First-principles data

Sr2CaP4 (space group Fdd2); r2SCAN+rVV10; average electron effective mass 0.56 m_e
Mn$_{12}$O$_7$F$_{17}$ (space group P1); r2SCAN+U; average electron effective mass 11.00 m_e
ZnIn$_3$AsSe$_4$ (space group P1); r2SCAN+rVV10; average electron effective mass 0.13 m_e
ordered Na$_{1.5}$Li$_{0.5}$PaSe$_3$ (space group C2/m); r2SCAN+rVV10; average electron effective mass 8.80 m_e
Cu$_3$Sn(PO$_4$)$_4$ (space group Pm); r²SCAN; average electron effective mass 1.40 m_e
Rb2VPoSe2 (space group C2/m); r2SCAN+rVV10; average electron effective mass 2.30 m_e
Ba3InSb3 (space group Pnma); r2SCAN+rVV10; average electron effective mass 0.31 m_e
CsTiF$_5$ (space group Immm); r²SCAN; average electron effective mass 5.20 m_e
Ba$_2$Ca$_2$BiAsO (space group I4mm); r2SCAN+rVV10; average electron effective mass 0.22 m_e
NaGd$_2$RuO$_6$ (space group P2$_1$/c); r²SCAN; average electron effective mass 5.10 m_e
NiFe$_5$O$_8$ (space group C2/m); r2SCAN+U; average electron effective mass 2.50 m_e
Ca$_4$GaNbO$_8$ (space group P2$_1$/c); r²SCAN; average electron effective mass 5.40 m_e
BaSrInWO6 (space group C2/c); r2SCAN+U; average electron effective mass 3.10 m_e
NaCdIn2(PO4)3 (space group C2/c); r²SCAN; average electron effective mass 0.45 m_e
LiAgPbBr$_4$ (space group Imma); r2SCAN+rVV10; average electron effective mass 0.53 m_e
CsBiBeS$_3$ (space group P2$_1$/m); r2SCAN+rVV10; average electron effective mass 0.76 m_e